Within r2SCAN+rVV10, SiH3(NMe2) adsorbed on bare Pd(111) (coverage 0.95 per nm², reacted: split into SiC2H7N (on Pd) and 2 × H (on Pd), 2 Si-H bonds opened) is found to have a nonlocal dispersion term of the adsorption energy of -0.48 eV.

SnI4/Cu(111), clean surface (coverage 1.14 per nm², reacted: split into SnI2 (on Cu) and 2 × I (on Cu), 2 I-Sn bonds opened) was studied in r2SCAN+rVV10, where its nonlocal dispersion term of the adsorption energy equals -1.18 eV.

Within r2SCAN+rVV10, trimethylindium (TMIn) adsorbed on a bare Rh(111) slab (coverage 1.01 per nm², reacted: split into InCH3 (on Rh) and 2 × CH3 (on Rh), 2 In-C bonds opened) is found to have a nonlocal dispersion term of the adsorption energy of -0.73 eV.

Zr(NMe2)4 adsorbed on bare rutile SnO2(110) (molecularly adsorbed at 0.78 per nm²) was studied in r2SCAN+rVV10 (remark: the gap nearly closes, so it's sensitive to the cell and method), where its nonlocal dispersion term of the adsorption energy equals -1.24 eV.

Within r2SCAN+rVV10, HCl over fluorinated m-ZrO2(001) (7.5 F_br per nm²) (coverage 0.93 per nm², reacted: split into Cl (on Zr) and H (on O), 1 Cl-H bond opened) is found to have a nonlocal dispersion term of the adsorption energy of -0.18 eV.

Within r2SCAN+rVV10, Si2H6/Ti(0001), clean surface (coverage 0.84 per nm², reacted: split into Si2H2 (on Ti) and 4 × H (on Ti), 4 Si-H bonds opened) (remark: the slab's magnetism is unchecked; the slab's magnetism is probably much exaggerated) is found to have a nonlocal dispersion term of the adsorption energy of -0.42 eV.

Within r2SCAN+rVV10, atomic F adsorbed on hydroxylated MgO(111), with 13.1 bridging OH per nm² (coverage of 1.09 nm⁻²) (remark: a self-trapped state could be lower; the gap nearly closes, so it's sensitive to the cell and method; at best metastable, as a reacted form is lower in r2SCAN+rVV10) is found to have a nonlocal dispersion term of the adsorption energy of -0.05 eV, a zero-point energy change on adsorption of 0.04 eV and a highest harmonic wavenumber of the adsorbate of 302 cm-1.

ZnMe2 adsorbed on Ir(111), with a quarter layer of O in fcc hollows (2×2) (coverage 0.98 per nm², reacted: split into ZnCH3 (on Ir) and CH3 (on Ir), 1 Zn-C bond opened) was studied in r2SCAN+rVV10, where its nonlocal dispersion term of the adsorption energy equals -0.49 eV.

Within r2SCAN+rVV10, AsH3 adsorbed on bare θ-TaN(0001), ending in Ta (coverage 1.12 per nm², reacted: split into AsH (on Ta) and 2 × H (on Ta), 2 As-H bonds opened) (remark: the surface is metastable, as it has a lower form) is found to have a nonlocal dispersion term of the adsorption energy of -0.32 eV.

HCl adsorbed on GaAs(110), with one OH on each top Ga and one H on each top As (coverage 0.74 per nm², reacted: split into Cl (on Ga) and OH2 (with OH from the surface, unbound), 1 Cl-H bond opened) was studied in r2SCAN+rVV10 (remark: the surface is metastable, as it has a lower form), where its nonlocal dispersion term of the adsorption energy equals -0.14 eV.

HCl adsorbate on the clean (110) face of rutile-structured GeO2 (coverage 0.93 per nm², reacted: split into Cl (on Ge) and H (on O), 1 Cl-H bond opened) was studied in r2SCAN+rVV10, where its nonlocal dispersion term of the adsorption energy equals -0.21 eV.

O atom adsorbed on bare Cu2O(111) (coverage of 0.81 nm⁻²) was studied in r2SCAN+rVV10 (remark: the gap nearly closes, so it's sensitive to the cell and method; the surface is metastable, as it has a lower form; a bond of the surface opens), where its nonlocal dispersion term of the adsorption energy equals -0.01 eV, its zero-point energy change on adsorption equals 0.09 eV and its highest harmonic wavenumber of the adsorbate equals 628 cm-1.

Within r2SCAN+rVV10, hexafluorobutadiene adsorbed on bare bixbyite In2O3(111) (molecularly adsorbed at 0.56 per nm²) (remark: electrons probably enter the slab's conduction band, so it's sensitive to the cell and method; a lower structure may have been missed; a bond of the surface opens) is found to have a nonlocal dispersion term of the adsorption energy of -0.52 eV.

Within r2SCAN+rVV10, SiH3(NEt2) adsorbed on bare Ru(0001) (coverage 0.99 per nm², reacted: split into SiC4H10N (on Ru) and 3 × H (on Ru), 2 Si-H and 1 C-H bonds opened) is found to have a nonlocal dispersion term of the adsorption energy of -0.87 eV.

SF6 adsorbed on bare TiN(100) (coverage 0.86 per nm², reacted: split into SF2 (unbound) and 4 × F (on Ti), 4 S-F bonds opened) was studied in r2SCAN+rVV10, where its nonlocal dispersion term of the adsorption energy equals -0.21 eV.

HF adsorbed on bare β-Si3N4(0001) (coverage 0.67 per nm², reacted: split into F (on Si) and H (on N), 1 F-H bond opened) was studied in r2SCAN+rVV10 (remark: the surface is metastable, as it has a lower form), where its nonlocal dispersion term of the adsorption energy equals -0.08 eV.